Calculations on a shorted capacitor of wurtzite Al0.67Sc0.33N (0001) between Pt(111) electrodes (8 cation planes thick, ordered alloy with zigzag chains of the rarer cation, fcc Pt strained to fit the film, abrupt single-domain model, with 1/3 N removed for each outermost cation at its top interface, polarized away from the top interface) with RPBE on r²SCAN+rVV10 geometries (remark: not checked against measurements; includes any change in the interface's reconstruction) yield an energy change from the stoichiometric interface (relative to N2 at 0 K, uncorrected) of 0.61 eV per N removed.
Calculations on a zero-bias junction of w-Al0.67Sc0.33N(0001) with Ti-terminated TiN(111) on both sides (8 cation planes thick, ordered alloy with zigzag chains of the rarer cation, rock-salt TiN strained to fit the film, abrupt single-domain model, with 1/3 N removed for each outermost cation at its top interface, polarized away from the top interface) with LDA on r²SCAN+rVV10 geometries (remark: not checked against measurements; the electrode is strained by up to 5.6%; includes any change in the interface's reconstruction) yield an energy change from the stoichiometric interface (relative to N2 at 0 K, uncorrected) of 3.54 eV per N removed.